Computed values

substitutional F on the O site at the 180° (11-20) domain wall of LiNbO3 (R3c), Y wall, defect charge +1, fractional position (0.875, 0.25, 0.625) in the non-polar parent's rhombohedral cell, areal density one defect per 82 Å² by r2SCAN+rVV10 => minimum F bond length at the lowest-energy domain-wall site 1.99 angstrom, AIM charge of F (Bader partitioning) at its optimal site at the domain wall -0.82 e, minimum F bond length in the lower-energy domain 2.04 angstrom, Bader charge of F in its preferred domain -0.82 e